Computed values

pristine Ru(0001), surface Ru atom (bonded to 9 Ru, and to C of the adsorbate; 0.1 Å above the adsorbate-free surface's top heavy atom) beside reacted Mo(C6H6)2 (split into C12H10Mo (on Ru) and 2 × H (on Ru)), 0.99 nm⁻² coverage by r²SCAN on r²SCAN+rVV10 geometries (remark: other products may be lower) → Bader charge of Ru (ground state) 0.05 e, Bader charge of Ru (with the core hole, counting its charge) -0.22 e